Computed values

## InGaZnO₄ (indium gallium zinc oxide) (P2/m, monoclinic), Zn_{Ga}-Ga_{Zn} complex, with its cations ordered, in its lowest form at each charge
DD-r2SCAN results
remark: its two charges lie on unlike sites or axes; not checked against measurements
(+/0) donor level above the valence band: 0.79 eV
pressure derivative of the (+1/0) level position above the valence-band maximum: -24 meV/GPa
pressure derivative of the (+1/0) level depth below the conduction-band minimum: 47 meV/GPa

## wurtzite GaN alloyed with In at 8.33% of the cation sites, (0001) film at -1% biaxial strain, one quasi-random Ga44In4N48 cell
r2SCAN+rVV10 results
remark: not checked against measurements
longitudinal wave velocity along the c axis at constant electric displacement: 8.03 km s⁻¹

## clean Ru(0001) surface, (ethylcyclopentadienyl)(pyrrolyl)ruthenium adsorbed on a full inhibitor layer of acetylacetone (enol) (bound by Hacac → C5H7O2* + ½ H2; 2.5 per nm²), less one molecule per cell,, 1.57 nm² cell
r2SCAN+rVV10 results
remark: not checked against measurements
adsorption energy of the intact molecule, negative when bound: -1.40 eV

## Ge-I, Pt_{Ge} defect, net spin 1 μB at charge +1 and 0 μB at charge 0
DD-r2SCAN results
remark: the spin is unsure; such barriers missed their lab check, and real ones can be far lower
height of the crossing point above the initial-state minimum in the configuration coordinate diagram, hole capture at q = 0: 0.00 eV
hole capture barrier from Marcus theory (initial charge state 0): 0.00 eV

## clean Co(0001) surface, (ethylcyclopentadienyl)(pyrrolyl)ruthenium adsorbed, 0.84 nm² cell
transition-state theory on rev-vdW-DF2//r2SCAN+rVV10 results
remark: this method missed its lab check on desorption; crowded by its periodic images; the adsorbed molecule has a nearly broken bond
Arrhenius activation energy of molecular desorption at 250 °C: 2.71 eV
log10 of the rate constant for non-dissociative desorption in s⁻¹ at 150 °C: -14.6
log10 of the rate constant for non-dissociative desorption in s⁻¹ at 250 °C: -8.4
log10 of the rate constant for non-dissociative desorption in s⁻¹ at 350 °C: -4.2
log10 of the rate constant for non-dissociative desorption in s⁻¹ at 450 °C: -1.2

## Cl₂ adsorbate on a fluorinated wurtzite-type ZnO(101̄0) slab, 11.9 F atoms/nm², coverage 0.75 per nm², intact
HSE06-D3//r2SCAN+rVV10 results
remark: not checked against measurements; the surface is metastable, as it has a lower form
adsorption energy, negative when adsorption is favourable: -0.31 eV

## atomic hydrogen adsorbed on iridium (111) with silicon preadsorbed at 15.5 atoms/nm², 1.61 nm² cell
RPBE//rev-vdW-DF2 results
remark: the same calculation in rev-vdW-DF2 missed its lab check on clean surfaces; the clean surface's cell may differ in width
change in adsorption energy relative to the clean surface (positive = weaker binding): 0.47 eV

## an O vacancy with added H near the interface of amorphous SiO2 on amorphous InGaZnO4 (model 2), 3.4 Å into the amorphous InGaZnO4 from interface 2
HISS results
remark: one site in one model; a metastable level in HSE06; the passivant doesn't stay bonded at the defect; includes a wider rearrangement of the stack; the same calculation in HSE06 missed its lab check
thermodynamic transition level ε(+2/+1) relative to the valence band maximum of amorphous InGaZnO₄: 2.31 eV

## Y on the Hf sublattice at the 180° domain boundary on (100) in polar orthorhombic HfO₂ (Pca2_1, No. 29), with the tetragonal pattern kept and the polar layers in register, charge -1, defect at (0, 0, 0) of the non-polar parent's cell, one defect per 51 Å² of wall
r2SCAN on r2SCAN+rVV10 geometries results
remark: not checked against measurements; the fixed cell favours places midway through a step; uncorrected for its images' field, which can attract the wall
trapping energy of the defect at the domain wall, positive if attractive: 0.079 eV

## 3C-SiC, B_{Si} defect, in its lowest form at each charge
r2SCAN results
remark: not checked against measurements
Ω_rel for q = -1 with EF at the valence-band maximum: -6.1 Å³
trace of the relaxation volume tensor for q = -1, EF at the CBM: -5.7 Å³
biaxial strain coefficient of the formation energy ((001) plane, tensile strain positive) in charge state -1, Fermi energy at the valence-band maximum: 118 meV/%
strain sensitivity of the charged-state formation energy at the VBM, q = -1, uniaxial tensile stress along [110], signed per unit tensile strain: 62 meV/%

## gas-phase reaction RhI3 + NH3 → RhI2(NH2) + HI
transition-state theory on CCSD(T)//PBE0-D3(BJ) results
remark: not checked against measurements; the saddle lies below the separated products; a ground state's spin is unsure; the barrier from the reactants' complex may be much higher
log10 of the pseudo-first-order rate coefficient (s⁻¹) at 200 °C under 100 Pa of the co-reactant: -3.6
log10 of the pseudo-first-order rate coefficient (s⁻¹) at 300 °C under 100 Pa of the co-reactant: -2.4
log10 of the pseudo-first-order rate coefficient (s⁻¹) at 400 °C under 100 Pa of the co-reactant: -1.5

## diamond cubic Si (Fd3̄m, cubic), Oᵢ-N_{Si} complex, in its lowest form at each charge
r2SCAN results
lowest eigenvalue of the elastic dipole tensor in charge state 0 (positive for lattice expansion): -14.8 eV
intermediate principal elastic dipole component, charge 0 (sign convention: positive = expansive): -5.1 eV
highest principal component of the elastic dipole tensor, P_max (charge state 0, positive for expansion of the host): 6.9 eV

## diamond (C), V_{C}-O_{C} complex, charge 0, spin 1, about C3v symmetry, nucleus: C with 4 C at 1.53 to 1.55 Å, 2.44 Å from the atom with the most spin, mean of 3 alike
PBEsol on HSE06 geometries results
isotropic ¹³C hyperfine coupling constant: 13.1 MHz
¹³C anisotropic hyperfine parameter b (A∥ = a + 2b): 1.81 MHz
site spin magnetisation (Voronoi-cell integration): 0.028 electrons

## gas-phase dissociative ionization e⁻ + RhCp2 → RhCp⁺ + Cp + 2 e⁻
ωB97M-V//ωB97X-D3(BJ) results
remark: not checked against measurements
thermodynamic energy threshold E_thr at 0 K: 10.24 eV

## formation of [Ga(C₂H₂O₂S)(H₂O)₄]⁺ from [Ga(H₂O)₆]³⁺ and C₂H₂O₂S²⁻ in aqueous solution with release of 2 H₂O, ligand, in any protonation state: thioglycolate
r2SCAN-D4/SMD//B3LYP-D4 with no outer waters results
remark: the same calculation in ωB97M-V/SMD missed its lab check; the method's mean absolute error on like measurements is 8.8 log units
log10 K_assoc at T = 25 °C: 36.6

## clean Cu(111) surface, reaction Hacac → acac* + H* (by O-H scission; Hacac = acetylacetone (enol)), 0.88 nm² cell
rev-vdW-DF2//r2SCAN+rVV10 results
remark: not checked against measurements
reaction energy before product desorption, relative to the separated reactants, with the surface annealed: -0.40 eV

## clean Mo(110) surface, reaction [CH3O3S]* + Mo(CO)6 → [CH3O3S]Mo(CO)5* + CO at a full inhibitor layer of methanesulfonic acid (bound by MeSO3H → CH3SO3* + ½ H2; 5.9 per nm²), 1.54 nm² cell
optB88-vdW//r2SCAN+rVV10 results
remark: not checked against measurements
transition-state level, with the zero of energy at the separated reactants: 0.81 eV
activation energy from the adsorbed state: 1.39 eV
reaction energy before product desorption, relative to the separated reactants: 0.04 eV
overall energy change of reaction from isolated reactants to isolated products: 0.24 eV

## CH₃CH(CH₃)O/TiSi₂(021) adsorption system (C49 phase, Si outermost layer, axes ordered a < c < b)
rev-vdW-DF2 results
d_min(O–Si), adsorbate O to surface Si: 1.74 Å
d_min(O–Ti), adsorbate O to surface Ti: 2.15 Å
r_max(C–C), adsorbate-internal bonds: 1.52 Å
internal C-O bond length of the adsorbate: 1.48 Å

## HfO₂ (monoclinic, P21/c), clamped to the polar phase's (011) plane at -2% biaxial strain, in its own lowest orientation
HSE06 on r2SCAN+rVV10 geometries results
remark: not checked against measurements
E_HOMO − E_HOMO(polar Pca2_1 film), anion-aligned: -0.08 eV
conduction band minimum relative to that of the polar Pca21 film (aligned at the anions): -0.28 eV

## neutral Ni atom interacting with a neutral Au atom in vacuum, lowest electronic state found, relative to the separate atoms
scalar-relativistic Hartree-Fock results
remark: not checked against measurements
E_int at R = 0.8 Å: 448.7 eV
E_int at R = 0.9 Å: 271.9 eV
E_int at R = 1 Å: 170.7 eV
E_int at R = 1.1 Å: 109.3 eV
E_int at R = 1.2 Å: 71.62 eV
E_int at R = 1.3 Å: 47.54 eV

## SiO₂(101) surface (α-cristobalite) bearing 4.9 OH/nm² as single silanols, reaction O-SiCl3* + NH3 → O-SiCl2(NH2)* + HCl (co-reactant's ligand exchange; following O-H* + SiCl4 → O-SiCl3* + HCl; the grafted Si is bonded to one O of the surface), 1.63 nm² cell
ωB97M-V//r2SCAN+rVV10 results
remark: not checked against measurements; that state lies past the path's highest saddle
binding energy before reaction (negative if bound): -0.67 eV

## dangling bond on an As atom back-bonded to one As, one Ga and one In, near the interface between Al₂O₃ and In₀.₅Ga₀.₅As(001) terminated by As, 1.4 Å into the In0.5Ga0.5As from interface 2, the lower As-terminated (001) face of In0.5Ga0.5As against Al2O3, total charge +1, reaction: As-H + H in a bond of the channel → bare As + H2
HSE06 results
remark: one path at one site in one model; the bonds that change differ from those named; an end point may not be fully relaxed; more than one step, with one saddle converged; not checked against measurements
transition state energy (ETS) with respect to the isolated neutral DB, gaseous H₂ and a hole at the In₀.₅Ga₀.₅As valence band edge: 1.24 eV

## single hydrogen atom at an oxygen vacancy site in amorphous In-Ga-Zn oxide, cation ratio In:Ga:Zn = 4:1:1, charge -1, with H bonded to In at 2.01 Å, In at 2.02 Å, In at 2.41 Å, and 2.80 Å from the nearest O
r2SCAN results
remark: a learned potential made the glass; this method's wavenumbers just missed their lab check
harmonic ν_max of H: 1204 cm-1
q_Bader(H): -0.51 e

## amorphous In-Ga oxide (In:Ga = 2:1), In atom (bonded to 4 O and 1 H; to 6 O without the defect; 1.83 Å from the defect) at interstitial H (charge -1; as H on metal; nearest metals Ga at 1.8 Å, In at 1.8 Å, In at 2.9 Å, Ga at 3.0 Å and Ga at 3.3 Å)
HSE06 on r2SCAN geometries results
remark: such values missed their lab check, which had only other elements; a learned potential made the glass; usually not the lowest form at this charge
C_Q (e²qQ/h) of ¹¹⁵In: -203 MHz

## germanium-doped wurtzite AlN (12.5% of the cation sites) with 4.17% compensating cation vacancies, stress-free, one quasi-random Al40Ge6N48 cell
r2SCAN+rVV10 results
crystal density: 3.618 g/cc
effective polar phonon frequency normal to the c axis: 647 cm-1
effective frequency of polar phonons polarized along c: 587 cm-1

## perovskite SrTiO₃:Y,Al (4 Y_Sr + 4 Al_Ti per 8 f.u.), one quasi-random cell, stress-free, space group P1, pseudocubic axes a ≤ b ≤ c
LDA results
remark: the same calculation in PBEsol on the r2SCAN+rVV10 structure missed its lab check
electronic dielectric constant along a: 5.13
clamped-ion permittivity along the b axis: 5.15
high-frequency relative permittivity parallel to the c axis: 5.06

## reaction Ni(CH₃CH(CH₃)NCHCHNC(CH₃)CH₃)* → Ni* + CH₃CH(CH₃)NCHCHNC(CH₃)CH₃* on Ni/Si-terminated NiSi(111)
r2SCAN+rVV10//rev-vdW-DF2 results
remark: this method puts whole depositions too far uphill; the surface itself rearranges
reaction energy E_rxn, non-interacting separate adsorbates: -0.28 eV

## aqueous cleavage of the Si-O bond of Si(OSi(OH)3)2(OH)-OSi(OH)3 (a cluster model of SiO2) by HF with H3O⁺, 3 further explicit waters, etchant at 1 mol/L, its parts already together, associative path
PBE0-D3(BJ)/SMD//B3LYP-D4 results
remark: this method missed its lab check
Gibbs energy change ΔG for forming the prereaction complex from the separated reactants at 25 °C: 18.0 kJ mol⁻¹
Gibbs free energy of the first transition state (Si-F bond formation and H transfer) relative to the separated reactants at 25 °C: 66.5 kJ mol⁻¹
Gibbs energy of the addition intermediate at 25 °C measured from the isolated reactants: 54.2 kJ mol⁻¹
Gibbs free energy of TS2 (Si–O bond cleavage with H transfer) relative to the separated reactants at 25 °C: 60.3 kJ mol⁻¹
free energy of the product complex with respect to the isolated reactants at 25 °C: 11.2 kJ mol⁻¹

## a free-standing (110) film of 3 cation layers cut from polar orthorhombic (Pca21) ZrO2, polar axis c, bare
r2SCAN+rVV10 results
remark: not checked against measurements; the film left that phase as it relaxed, and what it became depends on the search
excess normal force per unit width per face along the 5.08 Å cell edge (positive in tension): -0.79 N/m
surface excess stress per side of the slab, at right angles to the 5.08 Å cell axis (negative if compressive): 3.03 N/m
per-face excess shear stress magnitude along the 5.08 Å cell vector: 0.06 N/m

## Co-Al compound CoAl (Pm3̄m, cubic), Cl bound to the Al vacancy
r2SCAN+rVV10 on rescaled r2SCAN geometries results
remark: not checked against measurements; run without spin, though r2SCAN would give the crystal moments; the small cell strains the interstitial, raising its energy
log10 of the vacancy concentration per host atom required to trap 50% of the Cl at 100 °C: -76.6
log10 of the vacancy concentration per host atom required to trap 50% of the Cl at 400 °C: -42.7
log10 of the vacancy concentration per host atom required to trap 50% of the Cl at 800 °C: -27.1

## an isolated pair of neutral Be and Sc atoms, lowest electronic state found, spin-unrestricted
scalar-relativistic r2SCAN results
N↑ − N↓ at 1.3 Å separation: 1
N↑ − N↓ at 1.4 Å separation: 1
N↑ − N↓ at 1.5 Å separation: 1
N↑ − N↓ at 1.6 Å separation: 3
N↑ − N↓ at 1.8 Å separation: 3
N↑ − N↓ at 2 Å separation: 3

## bixbyite In2O3 (Ia-3), P on In's site, C2-symmetric In site, charge +2, no free-carrier scattering, 1e20 defects/cm³
r2SCAN + T-matrix and Boltzmann transport results
remark: this method missed its lab check on dopants that give free carriers; the defect's scattering is probably a little low
reduction in lattice thermal conductivity at 300 K: 38 %
defect-induced thermal resistivity at 300 K: 45 m K/kW